Relaxed structures from a DFT study of Te on Si's site near the interface of pseudomorphic Si0.75Ge0.25 on Si(001)

They can include metastable forms and reference structures, such as a clean host or a free molecule. Learned potentials proposed many of the starting structures, and made any amorphous part.

A periodic cell (Ge30Si209Te), relaxed in HSE06:
240
Lattice="12.174 0 0 0 12.174 0 0 0 32.9198" pbc="T T T"
Si 7.916 0.597 0.678
Si 11.565 1.854 0.685
Si 3.039 3.03 0.704
Si 6.68 4.286 0.682
Ge 10.345 5.473 0.706
Si 1.832 6.682 0.702
Si 5.47 7.925 0.7
Ge 9.122 9.133 0.707
Ge 0.632 10.305 0.683
Si 4.272 11.563 0.707
Si 6.108 6.108 2.045
Ge 0.016 0.024 2.077
Si 3.664 1.212 2.069
Ge 7.313 2.442 2.073
Si 10.972 3.632 2.097
Si 2.408 4.847 2.052
Si 9.753 7.306 2.112
Si 1.233 8.475 2.1
Si 4.857 9.736 2.078
Si 8.471 10.977 2.078
Si 5.473 1.793 3.45
Si 0.606 4.272 3.45
Ge 4.251 5.494 3.428
Si 7.912 6.708 3.426
Si 6.669 10.351 3.448
Si 1.871 0.606 3.453
Si 9.167 3.028 3.465
Si 11.584 7.888 3.464
Si 3.041 9.133 3.456
Ge 10.308 11.566 3.485
Si 6.092 0 4.827
Ge 8.535 4.876 4.842
Si 0.007 6.073 4.844
Si 3.611 7.316 4.83
Si 7.293 8.515 4.774
Si 10.974 9.702 4.81
Si 2.469 10.971 4.811
Si 9.726 1.244 4.879
Ge 1.218 2.429 4.854
Ge 4.873 3.622 4.867
Si 7.894 0.642 6.205
Si 10.387 5.46 6.239
Si 1.824 6.677 6.212
Ge 5.481 7.88 6.192
Ge 9.134 9.076 6.183
Ge 0.621 10.359 6.204
Si 4.264 11.614 6.184
Si 11.544 1.817 6.252
Si 3.035 3.044 6.274
Si 6.712 4.248 6.253
Si 0.001 0.016 7.624
Si 3.661 1.218 7.604
Si 7.313 2.435 7.605
Si 10.974 3.641 7.614
Si 2.432 4.872 7.608
Si 6.084 6.047 7.611
Si 9.717 7.244 7.598
Si 1.206 8.491 7.566
Ge 4.883 9.785 7.582
Ge 8.548 10.979 7.592
Si 1.836 0.612 8.961
Si 5.484 1.846 8.96
Si 9.147 3.018 8.966
Si 0.62 4.259 8.984
Si 4.264 5.439 8.97
Si 7.906 6.643 8.959
Ge 11.545 7.916 8.981
Ge 3.004 9.144 8.982
Si 6.716 10.365 8.973
Si 10.381 11.57 9.012
Si 1.245 2.432 10.326
Si 8.513 4.831 10.318
Ge 7.332 8.516 10.346
Ge 6.121 0.026 10.37
Si 9.737 1.208 10.353
Si 4.872 3.638 10.357
Si 0.012 6.071 10.356
Ge 3.662 7.265 10.39
Si 10.952 9.759 10.403
Si 2.374 10.981 10.365
Ge 11.594 1.79 11.737
Si 3.048 3.006 11.711
Si 6.725 4.208 11.696
Ge 10.321 5.507 11.73
Si 1.785 6.708 11.746
Si 7.96 0.621 11.778
Si 5.506 7.907 11.753
Si 9.137 9.163 11.774
Si 0.606 10.343 11.762
Ge 4.221 11.57 11.754
Si 2.219 4.78 12.967
Si 6.345 6.114 12.967
Si 3.595 1.226 13.142
Si 7.331 2.442 13.12
Si 9.709 7.344 13.133
Si 1.241 8.53 13.12
Ge 10.939 3.648 13.168
Ge 4.891 9.711 13.186
Si 8.535 10.969 13.151
Si 0.006 12.13 13.161
Si 1.814 0.578 14.519
Ge 5.485 1.786 14.499
Si 9.081 3.067 14.545
Si 0.606 4.246 14.547
Te 4.259 5.502 14.517
Ge 11.561 7.956 14.515
Si 3.006 9.151 14.541
Si 10.352 11.555 14.523
Si 7.951 6.713 14.551
Si 6.746 10.352 14.553
Ge 9.715 1.219 15.918
Ge 1.221 2.413 15.93
Si 8.521 4.884 15.918
Ge 0.01 6.082 15.939
Si 7.318 8.525 15.915
Si 10.941 9.777 15.934
Si 2.422 10.96 15.916
Si 6.089 12.136 15.937
Si 4.946 3.486 16.082
Si 3.564 7.537 16.127
Si 7.878 0.597 17.316
Si 11.55 1.829 17.331
Si 3.04 3.04 17.347
Si 6.74 4.286 17.329
Si 10.322 5.47 17.315
Si 5.517 7.952 17.323
Si 9.128 9.134 17.293
Si 0.6 10.362 17.288
Si 4.248 11.559 17.281
Si 1.803 6.707 17.379
Si 12.169 -0.001 18.671
Si 3.657 1.201 18.671
Si 7.309 2.434 18.674
Si 10.948 3.657 18.677
Si 2.439 4.872 18.693
Si 6.086 6.103 18.669
Si 9.731 7.312 18.661
Si 1.194 8.552 18.685
Si 4.869 9.761 18.672
Si 8.511 10.951 18.668
Si 1.821 0.608 20.032
Si 5.478 1.833 20.029
Si 9.131 3.041 20.042
Si 0.6 4.266 20.036
Si 4.266 5.488 20.038
Si 7.913 6.708 20.03
Si 11.545 7.926 20.039
Si 3.039 9.139 20.026
Si 6.694 10.36 20.041
Si 10.34 11.564 20.027
Si 6.09 0.013 21.395
Si 9.74 1.214 21.392
Si 1.214 2.437 21.387
Si 4.87 3.657 21.39
Si 8.518 4.876 21.386
Si 12.168 6.096 21.387
Si 3.647 7.315 21.389
Si 7.298 8.528 21.392
Si 10.939 9.746 21.396
Si 2.432 10.959 21.392
Si 11.565 1.826 22.746
Si 3.04 3.05 22.743
Si 6.696 4.265 22.746
Si 10.344 5.483 22.743
Si 1.821 6.702 22.743
Si 5.473 7.918 22.747
Si 0.602 10.35 22.743
Si 4.259 11.573 22.744
Si 7.914 0.615 22.751
Si 9.119 9.137 22.753
Si 12.172 0.002 24.105
Si 3.649 1.224 24.101
Si 7.305 2.44 24.106
Si 10.954 3.656 24.102
Si 2.43 4.875 24.1
Si 6.084 6.091 24.102
Si 9.735 7.307 24.104
Si 1.212 8.526 24.103
Si 4.866 9.746 24.102
Si 8.515 10.963 24.111
Si 1.824 0.614 25.46
Si 5.476 1.829 25.459
Si 9.131 3.047 25.464
Si 0.606 4.265 25.46
Si 4.258 5.481 25.457
Si 7.911 6.697 25.461
Si 11.561 7.915 25.462
Si 3.04 9.136 25.457
Si 6.689 10.352 25.465
Si 10.346 11.569 25.464
Si 6.081 0.003 26.819
Si 9.738 1.221 26.822
Si 1.216 2.44 26.818
Si 4.867 3.654 26.814
Si 8.518 4.87 26.819
Si 12.17 6.089 26.819
Si 3.65 7.308 26.811
Si 7.304 8.523 26.817
Si 10.955 9.742 26.819
Si 2.434 10.962 26.816
Si 7.908 0.61 28.174
Si 11.567 1.832 28.178
Si 3.045 3.047 28.174
Si 6.691 4.259 28.175
Si 10.344 5.476 28.175
Si 1.826 6.7 28.171
Si 5.477 7.911 28.168
Si 9.129 9.133 28.175
Si 0.61 10.351 28.172
Si 4.257 11.569 28.178
Si 0.005 0.003 29.53
Si 3.651 1.223 29.536
Si 7.297 2.432 29.535
Si 10.956 3.655 29.541
Si 2.436 4.875 29.529
Si 6.077 6.085 29.529
Si 9.733 7.302 29.528
Si 1.221 8.526 29.53
Si 4.872 9.736 29.524
Si 8.52 10.96 29.534
Si 1.828 0.61 30.893
Si 5.474 1.827 30.901
Si 9.124 3.039 30.891
Si 0.617 4.265 30.89
Si 4.256 5.48 30.897
Si 7.902 6.696 30.881
Si 11.564 7.908 30.875
Si 3.054 9.125 30.887
Si 6.691 10.349 30.886
Si 10.352 11.574 30.884
Si 8.494 4.865 32.232
Si 0.021 6.098 32.24
Si 7.274 8.514 32.237
Si 10.954 9.734 32.215
Si 2.476 10.96 32.235
Si 9.743 1.218 32.254
Si 1.221 2.438 32.25
Si 4.856 3.653 32.259
Si 3.65 7.304 32.262
Si 6.087 12.17 32.253

A periodic cell (Ge30Si210), relaxed in r2SCAN:
240
Lattice="12.174 0 0 0 12.174 0 0 0 32.9198" pbc="T T T"
Si 7.915 0.599 0.691
Si 11.563 1.854 0.696
Si 3.038 3.032 0.714
Si 6.68 4.287 0.693
Ge 10.344 5.475 0.717
Si 1.83 6.685 0.712
Si 5.47 7.925 0.71
Ge 9.122 9.135 0.717
Ge 0.629 10.309 0.694
Si 4.269 11.565 0.718
Ge 0.013 0.025 2.091
Si 3.659 1.216 2.084
Ge 7.31 2.443 2.086
Si 10.969 3.634 2.108
Si 2.407 4.851 2.065
Si 6.106 6.108 2.059
Si 9.751 7.309 2.122
Si 1.231 8.481 2.111
Si 4.857 9.739 2.09
Si 8.474 10.979 2.091
Ge 4.249 5.497 3.442
Si 7.912 6.71 3.441
Si 1.863 0.61 3.47
Si 5.47 1.798 3.464
Si 9.163 3.03 3.479
Si 0.603 4.275 3.463
Si 11.581 7.895 3.479
Si 3.04 9.136 3.47
Si 6.671 10.353 3.464
Ge 10.307 11.568 3.5
Si 6.088 0.003 4.842
Si 3.613 7.319 4.844
Si 7.295 8.517 4.794
Si 10.973 9.709 4.833
Si 2.465 10.974 4.828
Si 9.722 1.245 4.895
Ge 1.21 2.435 4.872
Ge 4.87 3.626 4.879
Ge 8.533 4.878 4.857
Si 0.005 6.078 4.86
Si 7.888 0.642 6.225
Si 1.823 6.684 6.228
Ge 5.48 7.884 6.208
Ge 9.134 9.08 6.206
Ge 0.619 10.367 6.226
Si 4.261 11.615 6.204
Si 11.536 1.826 6.273
Si 3.031 3.049 6.286
Si 6.708 4.253 6.265
Si 10.383 5.465 6.255
Si -0.001 0.028 7.645
Si 3.657 1.225 7.622
Si 7.304 2.439 7.623
Si 10.96 3.65 7.643
Si 2.429 4.877 7.626
Si 6.081 6.053 7.627
Si 9.72 7.248 7.621
Si 1.21 8.5 7.587
Ge 4.881 9.785 7.601
Ge 8.54 10.977 7.614
Si 1.834 0.629 8.992
Si 5.477 1.854 8.983
Si 9.127 3.031 8.999
Si 0.616 4.265 9.006
Si 4.261 5.446 8.989
Si 7.903 6.647 8.98
Ge 11.553 7.916 9.002
Ge 3.007 9.145 9.003
Si 6.712 10.357 8.998
Si 10.375 11.576 9.026
Ge 6.118 0.026 10.377
Si 9.732 1.213 10.372
Si 1.256 2.451 10.365
Si 4.866 3.646 10.382
Si 8.485 4.84 10.361
Si 0.022 6.077 10.383
Ge 3.659 7.269 10.408
Ge 7.316 8.507 10.373
Si 10.953 9.761 10.411
Si 2.38 10.988 10.377
Ge 11.59 1.798 11.747
Ge 10.32 5.507 11.737
Si 7.95 0.628 11.789
Si 3.051 3.052 11.764
Si 6.684 4.251 11.758
Si 1.804 6.676 11.787
Si 5.501 7.878 11.787
Si 9.138 9.159 11.778
Si 0.608 10.344 11.769
Ge 4.224 11.58 11.764
Si 7.298 2.441 13.14
Si 2.439 4.867 13.142
Si 6.096 6.068 13.15
Si 9.698 7.336 13.141
Si 1.24 8.525 13.124
Si 3.637 1.244 13.161
Ge 10.948 3.656 13.178
Ge 4.881 9.712 13.179
Si 8.532 10.97 13.152
Si 0.016 12.137 13.163
Si 1.836 0.578 14.518
Si 5.484 1.803 14.505
Si 9.083 3.068 14.538
Si 0.642 4.257 14.521
Si 4.255 5.495 14.504
Si 7.905 6.702 14.526
Ge 11.555 7.946 14.509
Si 3.021 9.109 14.549
Si 6.732 10.36 14.547
Si 10.357 11.557 14.516
Ge 9.716 1.22 15.909
Ge 1.221 2.416 15.917
Ge 4.881 3.653 15.899
Si 8.52 4.891 15.907
Ge 0.022 6.074 15.926
Si 3.659 7.297 15.903
Si 7.313 8.525 15.901
Si 10.946 9.771 15.921
Si 2.43 10.944 15.899
Si 6.077 12.17 15.899
Si 7.873 0.598 17.294
Si 11.551 1.826 17.312
Si 3.054 3.04 17.311
Si 6.722 4.278 17.29
Si 10.332 5.469 17.291
Si 1.865 6.701 17.303
Si 5.485 7.918 17.262
Si 9.129 9.131 17.275
Si 0.606 10.357 17.274
Si 4.253 11.56 17.262
Si 3.656 1.205 18.647
Si 7.304 2.439 18.648
Si 6.089 6.098 18.64
Si 9.74 7.307 18.641
Si 1.222 8.53 18.641
Si 4.869 9.74 18.631
Si 8.509 10.951 18.644
Si 10.948 3.654 18.659
Si 2.443 4.868 18.659
Si 12.172 12.171 18.651
Si 1.826 0.606 20.009
Si 5.479 1.827 20.007
Si 9.127 3.038 20.017
Si 0.608 4.264 20.009
Si 4.27 5.481 20.011
Si 7.913 6.702 20.005
Si 11.568 7.913 20
Si 3.046 9.137 20.002
Si 6.689 10.344 20.006
Si 10.341 11.561 20.003
Si 6.088 0 21.367
Si 9.739 1.211 21.371
Si 1.218 2.435 21.366
Si 4.871 3.652 21.37
Si 8.518 4.872 21.367
Si 0 6.09 21.368
Si 3.653 7.309 21.365
Si 7.301 8.522 21.37
Si 10.954 9.737 21.364
Si 2.437 10.957 21.37
Si 7.913 0.604 22.73
Si 11.566 1.825 22.728
Si 3.042 3.046 22.727
Si 6.696 4.26 22.731
Si 10.347 5.479 22.726
Si 1.827 6.699 22.727
Si 5.477 7.914 22.73
Si 9.13 9.13 22.729
Si 0.606 10.347 22.726
Si 4.262 11.568 22.729
Si 0 -0.001 24.09
Si 3.651 1.22 24.088
Si 7.305 2.433 24.089
Si 10.956 3.652 24.088
Si 2.433 4.872 24.088
Si 6.086 6.087 24.09
Si 9.738 7.303 24.089
Si 1.215 8.523 24.089
Si 4.87 9.741 24.089
Si 8.522 10.955 24.093
Si 1.826 0.611 25.45
Si 5.478 1.826 25.448
Si 9.131 3.041 25.45
Si 0.608 4.263 25.449
Si 4.259 5.478 25.449
Si 3.043 9.133 25.448
Si 7.913 6.694 25.45
Si 11.564 7.913 25.451
Si 6.695 10.346 25.451
Si 10.349 11.566 25.453
Si 6.085 -0.001 26.811
Si 9.74 1.218 26.815
Si 1.217 2.438 26.811
Si 4.869 3.651 26.809
Si 8.519 4.866 26.811
Si 12.172 6.087 26.813
Si 3.651 7.306 26.806
Si 7.306 8.52 26.811
Si 10.957 9.739 26.812
Si 2.435 10.959 26.81
Si 7.909 0.608 28.172
Si 11.567 1.83 28.175
Si 3.045 3.045 28.171
Si 6.692 4.257 28.172
Si 10.345 5.474 28.172
Si 1.827 6.699 28.169
Si 5.478 7.91 28.166
Si 9.13 9.132 28.173
Si 0.611 10.349 28.17
Si 4.259 11.567 28.173
Si 0.005 0.002 29.531
Si 3.652 1.221 29.536
Si 7.299 2.431 29.536
Si 10.956 3.653 29.541
Si 2.437 4.873 29.53
Si 6.079 6.084 29.53
Si 9.734 7.301 29.529
Si 1.221 8.525 29.532
Si 4.872 9.735 29.525
Si 8.521 10.959 29.534
Si 1.828 0.61 30.897
Si 5.474 1.827 30.904
Si 9.124 3.039 30.895
Si 0.616 4.265 30.894
Si 4.256 5.48 30.901
Si 7.903 6.696 30.887
Si 11.564 7.908 30.881
Si 3.054 9.126 30.892
Si 6.691 10.349 30.891
Si 10.351 11.573 30.889
Si 8.495 4.866 32.242
Si 0.019 6.098 32.249
Si 7.276 8.515 32.246
Si 10.954 9.735 32.224
Si 2.473 10.96 32.244
Si 9.742 1.218 32.263
Si 1.22 2.438 32.258
Si 4.857 3.654 32.267
Si 3.65 7.304 32.269
Si 6.086 12.171 32.262

A periodic cell (Ge60Si419Te, charge +2), relaxed in HSE06:
480
Lattice="12.174 12.174 0 -12.174 12.174 0 0 0 32.9198" pbc="T T T"
Si -0.611 1.855 0.687
Ge -1.831 5.475 0.709
Si 1.829 6.684 0.704
Si -6.705 7.926 0.702
Si 5.468 7.927 0.701
Ge -3.054 9.135 0.709
Ge 9.12 9.135 0.709
Ge 0.63 10.308 0.685
Si -7.904 11.565 0.71
Si 4.27 11.566 0.711
Si -4.259 12.773 0.682
Si 7.914 12.773 0.682
Si -0.61 14.029 0.687
Si -9.137 15.205 0.706
Si 3.037 15.205 0.706
Si -5.495 16.462 0.684
Si 6.679 16.462 0.684
Ge -1.83 17.648 0.71
Si 1.83 18.857 0.704
Ge 0.63 22.481 0.685
Si -6.068 6.11 2.049
Si 6.107 6.111 2.047
Ge 0.013 0.025 2.081
Si -1.205 3.633 2.099
Si 2.405 4.849 2.053
Si -2.423 7.31 2.115
Si 1.231 8.478 2.103
Si -7.318 9.739 2.081
Si 4.856 9.739 2.081
Si -3.704 10.979 2.082
Si 8.47 10.98 2.081
Ge 0.013 12.2 2.081
Si -8.515 13.389 2.074
Si 3.66 13.389 2.074
Ge -4.863 14.618 2.076
Ge 7.31 14.618 2.076
Si -1.204 15.807 2.101
Si 2.406 17.023 2.055
Si -2.422 19.484 2.114
Si 1.232 20.652 2.103
Ge 4.249 5.497 3.429
Si -4.263 6.711 3.43
Ge 4.248 17.671 3.432
Si -4.262 18.885 3.429
Si -3.01 3.03 3.47
Si 0.602 4.276 3.453
Si -0.593 7.894 3.47
Si -9.134 9.135 3.46
Si 3.039 9.137 3.459
Si -5.506 10.354 3.454
Si 6.669 10.355 3.454
Ge -1.869 11.57 3.49
Ge 10.305 11.569 3.491
Si -10.309 12.784 3.46
Si 1.865 12.785 3.46
Si -6.704 13.969 3.454
Si 5.469 13.971 3.455
Si -3.009 15.202 3.471
Si 0.603 16.45 3.455
Si -0.591 20.066 3.47
Ge -3.642 4.878 4.847
Si 0.002 6.077 4.848
Si 3.609 7.319 4.83
Si -4.882 8.517 4.779
Si 7.297 8.518 4.779
Si -1.201 9.709 4.82
Si -9.706 10.974 4.816
Si 2.468 10.976 4.816
Si -6.086 12.177 4.831
Si 6.088 12.178 4.832
Ge -3.638 17.053 4.845
Si 3.609 19.493 4.835
Si -1.199 21.881 4.819
Ge 1.208 2.434 4.861
Si -2.453 13.419 4.889
Si 9.72 13.42 4.887
Ge 1.211 14.609 4.863
Ge -7.305 15.8 4.867
Ge 4.869 15.8 4.872
Si 0.007 18.252 4.851
Si -1.791 5.464 6.245
Si 1.82 6.683 6.213
Ge -6.695 7.882 6.198
Ge 5.48 7.885 6.192
Ge -3.042 9.08 6.191
Ge 0.619 10.372 6.214
Si -7.912 11.615 6.192
Si 4.26 11.621 6.192
Si -4.287 12.814 6.215
Si 7.886 12.82 6.214
Si -1.788 17.636 6.245
Si 1.823 18.855 6.22
Ge -3.038 21.251 6.194
Ge 0.621 22.539 6.214
Si -0.641 1.825 6.264
Si 3.03 3.047 6.275
Si -0.638 13.998 6.264
Si 3.03 15.224 6.281
Si -5.464 16.424 6.253
Si 6.707 16.427 6.258
Si -0.004 0.025 7.632
Si -1.219 3.649 7.631
Si 2.424 4.876 7.608
Si -2.462 7.246 7.605
Si 1.205 8.498 7.569
Ge -7.293 9.786 7.591
Ge 4.884 9.789 7.585
Ge -3.634 10.975 7.605
Ge 8.546 10.981 7.598
Si 0 12.204 7.639
Si -8.519 13.398 7.609
Si 3.657 13.4 7.615
Si -4.868 14.614 7.61
Si 7.303 14.615 7.615
Si -1.209 15.824 7.63
Si 2.43 17.052 7.619
Si -6.09 18.227 7.609
Si 6.078 18.225 7.619
Si -2.448 19.419 7.61
Si 1.209 20.672 7.576
Si 0.614 4.265 8.99
Si 4.261 5.444 8.964
Si -4.274 6.647 8.968
Ge -0.631 7.927 8.982
Ge 3.001 9.156 8.985
Si -5.462 10.352 8.993
Si 6.714 10.371 8.982
Si -1.799 11.576 9.018
Si 10.377 11.575 9.019
Si -10.34 12.793 8.974
Si 1.834 12.808 8.984
Si -6.694 14.02 8.967
Si 5.476 14.033 8.975
Si -3.041 15.194 8.981
Si 9.124 15.205 8.992
Si 0.616 16.44 8.996
Si 4.261 17.617 8.984
Si -4.269 18.817 8.962
Ge -0.618 20.088 8.998
Ge 3.007 21.315 8.995
Si 1.239 2.438 10.338
Si -3.697 4.841 10.347
Ge 7.341 8.519 10.346
Si -3.666 17.013 10.334
Si -0.002 6.078 10.354
Ge 3.66 7.267 10.378
Ge -4.862 8.501 10.372
Si -1.226 9.764 10.407
Si -9.8 10.984 10.368
Si 2.374 10.99 10.369
Ge -6.054 12.198 10.371
Ge 6.121 12.207 10.372
Si -2.439 13.385 10.364
Si 9.728 13.385 10.36
Si 1.257 14.629 10.355
Si -7.309 15.822 10.354
Si 4.865 15.82 10.379
Si 0.033 18.25 10.379
Ge 3.659 19.44 10.405
Si -1.216 21.938 10.405
Ge -0.587 1.787 11.742
Ge -1.866 5.514 11.729
Si 1.78 6.72 11.743
Si 5.495 7.929 11.747
Ge -0.58 13.969 11.74
Si -9.116 15.178 11.723
Si -5.467 16.381 11.716
Ge -1.846 17.679 11.732
Si -6.675 7.867 11.792
Si -3.04 9.162 11.774
Si 9.143 9.17 11.777
Si 0.602 10.352 11.762
Ge -7.949 11.567 11.754
Ge 4.218 11.592 11.753
Si -4.219 12.793 11.781
Si 7.952 12.807 11.787
Si 3.044 15.232 11.757
Si 6.683 16.431 11.751
Si 1.811 18.844 11.793
Si 0.61 22.513 11.767
Si 2.239 4.801 12.995
Si -5.878 18.308 13.002
Si -2.49 7.339 13.138
Si 1.216 8.534 13.126
Si 3.609 13.422 13.149
Si -4.85 14.607 13.141
Si 7.315 14.63 13.124
Si -2.45 19.521 13.129
Si 1.246 20.698 13.121
Ge -1.248 3.651 13.161
Ge -7.294 9.704 13.184
Ge 4.894 9.736 13.185
Si -3.643 10.968 13.154
Si 8.538 10.98 13.151
Si 0.009 12.136 13.165
Si -8.552 13.397 13.162
Ge -1.214 15.829 13.174
Si 2.448 17.038 13.15
Si 6.091 18.233 13.159
Si 0.012 24.302 13.161
Te 4.256 5.491 14.51
Si -4.275 6.7 14.53
Ge -0.64 7.957 14.512
Si 3.001 9.162 14.526
Si -5.438 10.344 14.548
Si -1.822 11.556 14.518
Si 10.357 11.558 14.523
Si -10.344 12.729 14.523
Si 1.823 12.762 14.517
Si -6.669 13.913 14.469
Ge 5.473 14.01 14.529
Si -3.073 15.235 14.543
Si 9.076 15.246 14.546
Si 0.649 16.433 14.526
Si 4.261 17.651 14.53
Ge -0.605 20.125 14.519
Si 0.593 4.24 14.556
Si 6.743 10.378 14.555
Si -4.216 18.895 14.558
Si 3.021 21.273 14.556
Ge 1.208 2.388 15.921
Si -3.669 4.891 15.912
Ge -0.005 6.087 15.931
Si -4.861 8.518 15.91
Si 7.324 8.547 15.906
Si -1.236 9.779 15.934
Si -9.745 10.929 15.909
Si 2.421 10.971 15.918
Si -6.088 12.14 15.918
Si 6.083 12.162 15.931
Ge -2.449 13.39 15.92
Ge 9.708 13.393 15.914
Ge 1.231 14.599 15.927
Si 4.871 15.859 15.927
Si -3.628 17.055 15.911
Ge 0.031 18.248 15.934
Si 3.661 19.466 15.911
Si -1.227 21.949 15.928
Si 3.591 7.494 16.059
Ge -7.211 15.593 16.081
Si -0.637 1.821 17.331
Si -1.862 5.464 17.308
Si -6.691 7.916 17.27
Si 5.528 7.943 17.31
Si -3.049 9.13 17.285
Si 0.599 10.364 17.284
Si -7.925 11.549 17.272
Si 4.253 11.564 17.279
Si -4.294 12.767 17.305
Si 7.875 12.771 17.316
Si -0.613 14.004 17.324
Si 3.079 15.231 17.308
Si -5.39 16.466 17.348
Si 6.694 16.451 17.286
Si -1.83 17.645 17.308
Si 1.871 18.877 17.317
Si -3.036 21.309 17.292
Si 0.605 22.528 17.287
Si 2.998 3.013 17.369
Si 1.812 6.693 17.355
Si -6.088 6.098 18.648
Si -7.305 9.733 18.643
Si -1.231 3.654 18.67
Si 2.444 4.871 18.698
Si 6.087 6.101 18.676
Si -2.44 7.309 18.653
Si 1.208 8.553 18.671
Si 4.865 9.76 18.665
Si -3.664 10.946 18.658
Si 8.514 10.952 18.661
Si -0.002 12.176 18.666
Si -8.517 13.352 18.68
Si 3.661 13.392 18.653
Si -4.855 14.593 18.681
Si 7.295 14.619 18.652
Si -1.221 15.827 18.672
Si 2.447 17.044 18.67
Si -2.431 19.482 18.652
Si 1.224 20.704 18.651
Si -0.004 24.34 18.664
Si 0.596 4.262 20.03
Si 4.27 5.481 20.042
Si -4.266 6.701 20.015
Si -0.618 7.914 20.02
Si -9.129 9.136 20.013
Si 3.044 9.137 20.025
Si -5.487 10.342 20.016
Si 6.697 10.35 20.028
Si -1.833 11.561 20.015
Si 10.342 11.559 20.02
Si -10.358 12.772 20.032
Si 1.831 12.788 20.014
Si -6.695 13.998 20.028
Si 5.479 14.003 20.02
Si -3.034 15.211 20.04
Si 9.118 15.215 20.023
Si 0.613 16.44 20.02
Si 4.27 17.657 20.022
Si -4.25 18.881 20.025
Si -0.602 20.087 20.012
Si 1.216 2.434 21.381
Si -3.658 4.873 21.375
Si -0.003 6.093 21.383
Si 3.65 7.313 21.387
Si -4.875 8.522 21.38
Si 7.302 8.525 21.387
Si -1.224 9.741 21.379
Si -9.738 10.95 21.386
Si 2.436 10.966 21.381
Si -6.084 12.168 21.381
Si 6.088 12.18 21.381
Si -2.431 13.381 21.388
Si 9.734 13.388 21.378
Si 1.219 14.611 21.376
Si -7.301 15.822 21.39
Si 4.871 15.829 21.379
Si -3.654 17.045 21.382
Si 0.002 18.264 21.377
Si 3.653 19.483 21.375
Si -1.218 21.909 21.376
Si -0.614 1.825 22.737
Si 3.039 3.045 22.741
Si -1.832 5.479 22.736
Si 1.823 6.699 22.742
Si -6.698 7.914 22.739
Si 5.478 7.915 22.745
Si -3.048 9.13 22.739
Si 9.132 9.131 22.741
Si 0.606 10.351 22.735
Si -7.913 11.567 22.74
Si 4.262 11.57 22.739
Si -4.26 12.778 22.742
Si 7.914 12.781 22.742
Si -0.604 13.999 22.739
Si 3.043 15.222 22.735
Si -5.475 16.435 22.745
Si 6.695 16.435 22.739
Si -1.824 17.654 22.736
Si 1.827 18.874 22.736
Si 0.605 22.519 22.739
Si -0.002 0 24.096
Si -1.22 3.653 24.095
Si 2.432 4.872 24.098
Si -6.089 6.087 24.096
Si 6.085 6.087 24.101
Si -2.437 7.304 24.096
Si 1.214 8.527 24.097
Si -7.304 9.74 24.097
Si 4.869 9.744 24.098
Si -3.653 10.954 24.102
Si 8.522 10.957 24.1
Si 0.001 12.174 24.099
Si -8.523 13.392 24.098
Si 3.651 13.396 24.096
Si -4.868 14.605 24.099
Si 7.305 14.609 24.097
Si -1.217 15.826 24.095
Si 2.433 17.047 24.094
Si -2.435 19.477 24.097
Si 1.216 20.695 24.098
Si -3.044 3.042 25.456
Si 0.606 4.263 25.455
Si 4.259 5.478 25.456
Si -4.262 6.694 25.455
Si -0.612 7.914 25.455
Si -9.132 9.133 25.454
Si 3.042 9.134 25.454
Si -5.48 10.346 25.458
Si 6.695 10.348 25.457
Si -1.826 11.566 25.458
Si 10.348 11.567 25.459
Si -10.351 12.785 25.455
Si 1.826 12.786 25.455
Si -6.697 14 25.455
Si 5.478 14 25.453
Si -3.042 15.216 25.456
Si 0.608 16.438 25.454
Si 4.259 17.653 25.453
Si -4.26 18.868 25.457
Si -0.61 20.087 25.457
Si 1.216 2.438 26.814
Si -3.656 4.866 26.814
Si -0.003 6.088 26.815
Si 3.65 7.306 26.81
Si -4.869 8.52 26.813
Si 7.306 8.521 26.813
Si -1.218 9.74 26.815
Si -9.739 10.96 26.812
Si 2.435 10.961 26.813
Si -6.09 12.173 26.814
Si 6.084 12.174 26.813
Si -2.434 13.392 26.818
Si 9.739 13.393 26.818
Si 1.217 14.613 26.814
Si -7.305 15.825 26.812
Si 4.868 15.826 26.811
Si -3.655 17.039 26.815
Si -0.002 18.261 26.816
Si 3.651 19.48 26.809
Si -1.217 21.914 26.815
Si -0.608 1.83 28.176
Si 3.044 3.045 28.172
Si -1.83 5.474 28.172
Si 1.826 6.699 28.17
Si -6.696 7.909 28.166
Si 5.478 7.91 28.166
Si -3.045 9.132 28.174
Si 9.13 9.133 28.174
Si 0.611 10.35 28.17
Si -7.916 11.567 28.174
Si 4.259 11.567 28.174
Si -4.265 12.783 28.172
Si 7.909 12.783 28.172
Si -0.607 14.004 28.176
Si 3.045 15.22 28.171
Si -5.482 16.431 28.173
Si 6.691 16.431 28.173
Si -1.83 17.648 28.172
Si 1.827 18.873 28.17
Si 0.611 22.523 28.171
Si -1.218 3.654 29.539
Si 2.436 4.873 29.528
Si 6.078 6.084 29.528
Si -2.441 7.301 29.526
Si 1.221 8.525 29.529
Si -7.302 9.735 29.522
Si 4.872 9.735 29.522
Si -3.654 10.96 29.532
Si 8.52 10.96 29.532
Si -12.169 12.176 29.529
Si 0.005 12.176 29.529
Si -8.522 13.395 29.534
Si 3.652 13.396 29.534
Si -4.876 14.605 29.534
Si 7.298 14.606 29.534
Si -1.218 15.827 29.539
Si 2.437 17.048 29.528
Si 6.078 18.257 29.528
Si -2.441 19.475 29.526
Si 1.221 20.699 29.529
Si 0.616 4.265 30.89
Si 4.255 5.48 30.897
Si -4.273 6.696 30.881
Si -0.611 7.908 30.875
Si -9.12 9.125 30.887
Si 3.054 9.125 30.887
Si -5.484 10.349 30.886
Si 6.69 10.35 30.886
Si -1.823 11.574 30.884
Si 10.351 11.574 30.884
Si -10.346 12.783 30.892
Si 1.828 12.784 30.893
Si -6.701 14.001 30.901
Si 5.473 14.001 30.901
Si -3.05 15.213 30.891
Si 9.123 15.213 30.891
Si 0.616 16.439 30.89
Si 4.255 17.654 30.897
Si -4.273 18.87 30.881
Si -0.61 20.082 30.875
Si -3.681 4.866 32.234
Si 0.019 6.098 32.241
Si -4.901 8.515 32.238
Si 7.274 8.515 32.238
Si -1.221 9.735 32.216
Si -9.699 10.96 32.236
Si 2.475 10.961 32.236
Si -3.68 17.04 32.233
Si 0.02 18.272 32.242
Si -1.221 21.909 32.216
Si 1.22 2.438 32.251
Si 3.649 7.304 32.263
Si -6.088 12.171 32.255
Si 6.086 12.171 32.255
Si -2.431 13.392 32.256
Si 9.742 13.392 32.255
Si 1.22 14.612 32.251
Si -7.318 15.828 32.26
Si 4.855 15.828 32.261
Si 3.649 19.478 32.264
